Calculated properties

Ti2NbMo5 (space group I4/mmm), Zr substituting for Nb, 1 in 4
functional: r2SCAN+SOC
D(E) averaged from about 0.4 eV below to about 0.4 eV above E$_{F}$: 1.023 states/eV per atom

Ge$_{4}$Si$_{11}$C (space group #8), neutral C-on-Si antisite (site 11 of 11), 32-atom host supercell
functional: DFT (PBEsol)
D(E) averaged from about 0.4 eV below to about 0.4 eV above E$_{F}$: 0.073 states/eV per atom

TaTiCo$_{6}$ (space group #25)
functional: DFT (r2SCAN)
remark: doubtful
D(E) averaged from about 0.4 eV below to about 0.4 eV above E$_{F}$: 0.781 states/eV per atom
spin polarisation in the vicinity of the Fermi level: -47.41 %
maximum local spin moment: 1.612 μ_B

Nb2W2Mo3C7 (space group P3m1), P substituting for C (site 1 of 7), 14.3% P
functional: r2SCAN+SOC
D(E) averaged from about 0.4 eV below to about 0.4 eV above E$_{F}$: 0.321 states/eV per atom

RuTlOCl$_{4}$, 2D sheet
functional: optPBE-vdW
D(E) averaged from about 0.4 eV below to about 0.4 eV above E$_{F}$: 0.446 states/eV per atom

Ag$_{8}$CuSn$_{2}$ (space group #12)
functional: r2SCAN+SOC
D(E) averaged from about 0.4 eV below to about 0.4 eV above E$_{F}$: 0.270 states/eV per atom

Sc4CNS2 (space group P2/m)
functional: MGGAC
D(E) averaged from about 0.4 eV below to about 0.4 eV above E$_{F}$: 0.247 states/eV per atom

VMo$_{2}$ (space group #139), neutral missing Mo atom, 27-atom host supercell
functional: hybrid DFT (HSE06)
D(E) averaged from about 0.4 eV below to about 0.4 eV above E$_{F}$: 0.541 states/eV per atom

Pd$_{4}$Ga$_{3}$Ge (space group #146), Li at the Ga position, 1 out of 12
functional: hybrid DFT (HSE06)
D(E) averaged from about 0.4 eV below to about 0.4 eV above E$_{F}$: 0.148 states/eV per atom

Ba$_{2}$Ir$_{2}$BGe$_{2}$ (space group #12), neutral missing B atom, 28-atom host supercell
functional: DFT (r2SCAN)
D(E) averaged from about 0.4 eV below to about 0.4 eV above E$_{F}$: 0.334 states/eV per atom

Zr$_{6}$IrCu$_{5}$ (space group #65)
functional: r2SCAN+SOC
D(E) averaged from about 0.4 eV below to about 0.4 eV above E$_{F}$: 0.872 states/eV per atom

TiRu$_{2}$RhAl$_{2}$ (space group #99)
functional: rMS-RPBEl
D(E) averaged from about 0.4 eV below to about 0.4 eV above E$_{F}$: 0.380 states/eV per atom

Pt5Zn2Al (space group Pbam)
functional: DFT (r2SCAN)
D(E) averaged from about 0.4 eV below to about 0.4 eV above E$_{F}$: 0.351 states/eV per atom

ordered Ti$_{2}$Ta$_{0.5}$Nb$_{0.5}$P (space group #38)
functional: rev-vdW-DF2
D(E) averaged from about 0.4 eV below to about 0.4 eV above E$_{F}$: 0.725 states/eV per atom

Zr$_{3}$Co$_{8}$Ni (space group #8), neutral missing Co atom (site 2 of 4), 36-atom host supercell
functional: BEEF-vdW
D(E) averaged from about 0.4 eV below to about 0.4 eV above E$_{F}$: 1.288 states/eV per atom
spin polarisation in the vicinity of the Fermi level: -50.03 %
total spin magnetic moment of the cell: 22.01 μ_B
maximum local spin moment: 1.333 μ_B

ordered In$_{0.5}$Ga$_{1.5}$NAs (space group #6), neutral As interstitial, 32-atom host supercell
functional: DFT (PBEsol)
D(E) averaged from about 0.4 eV below to about 0.4 eV above E$_{F}$: 0.167 states/eV per atom